DFT results

[DFT (r2SCAN)] rhombohedral ordered Ta0.4Nb0.6C [No. 166], with the lattice vectors of Ta2Nb3N5: DOS within ~0.2 eV of EF = 0.323 states/eV per atom
[DFT (PBEsol)] orthorhombic ordered Hf0.5Zr0.5NbN2 [No. 25]: DOS within ~0.2 eV of EF = 0.365 states/eV per atom
[DFT (PBEsol)] trigonal SrTiI2 (strontium titanium iodide) [No. 164], with the lattice vectors of SrZrI2: DOS within ~0.2 eV of EF = 0.854 states/eV per atom, mean carrier speed at the Fermi energy = 2.372 10⁵ m/s, spin polarisation near the Fermi level = 0.70 %, maximum local spin moment = 0.285 μB
[DFT-LDA] trigonal NbSe2Te2W [No. 156]: DOS within ~0.2 eV of EF = 0.565 states/eV per atom
[revPBE] cubic PtCoSi (platinum cobalt silicide) [No. 216]: DOS within ~0.2 eV of EF = 0.491 states/eV per atom, mean carrier speed at the Fermi energy = 5.878 10⁵ m/s
[AM05] rhombohedral CMoNTi [No. 160]: DOS within ~0.2 eV of EF = 0.382 states/eV per atom, mean carrier speed at the Fermi energy = 5.320 10⁵ m/s
[DFT (PBE)] monoclinic GeSi3TaTi [No. 5], (100) plane strained biaxially by -3.6%, remaining dimensions unchanged: DOS within ~0.2 eV of EF = 0.246 states/eV per atom, strain-induced change in total energy = 52.08 meV per atom, average in-plane stress (tensile positive) = -16.87 GPa
[DFT (PBEsol)] hexagonal MgGa5 intermetallic [No. 187]: DOS within ~0.2 eV of EF = 0.404 states/eV per atom
[r2SCAN+rVV10] hexagonal TaMoN2 (tantalum molybdenum nitride) [No. 187], pressurized to 4 GPa: DOS within ~0.2 eV of EF = 0.383 states/eV per atom
[vdW-DF2] cubic TaRu3 intermetallic [No. 221]: DOS within ~0.2 eV of EF = 1.278 states/eV per atom, mean carrier speed at the Fermi energy = 4.381 10⁵ m/s
[revTPSS] tetragonal ThGe2 (thorium germanide) [No. 141], biaxial ε∥ = -1.5%, (001) plane: DOS within ~0.2 eV of EF = 0.467 states/eV per atom
[DFT (PBEsol)] orthorhombic Pb3Si5 (lead silicide) [No. 38], +2.4% shear deformation between [001] and [010]: DOS within ~0.2 eV of EF = 0.269 states/eV per atom, strain-induced change in total energy = 0.809 meV per atom, shear stress component = 0.447 GPa
[DFT (PBEsol)] rhombohedral CGeSi2 [No. 160], biaxial ε∥ = +0.8%, (0001) plane: DOS within ~0.2 eV of EF = 0.208 states/eV per atom
[r2SCAN+D3(BJ)] hexagonal CaCdGe (calcium cadmium germanide) [No. 189] (remark: doubtful): DOS within ~0.2 eV of EF = 0.057 states/eV per atom
[DFT (PBEsol)] orthorhombic Ru2IrNi intermetallic [No. 25], +1.5% uniaxial deformation along [100], cell otherwise fixed: DOS within ~0.2 eV of EF = 1.184 states/eV per atom, mean carrier speed at the Fermi energy = 3.103 10⁵ m/s, strain-induced change in total energy = 4.479 meV per atom, uniaxial stress (+ tensile, − compressive) = 7.595 GPa
[DFT (PBE)] tetragonal Hg2InVAs4 (mercury indium vanadium arsenide) [No. 82], with the lattice vectors of Cd2InVAs4: DOS within ~0.2 eV of EF = 0.287 states/eV per atom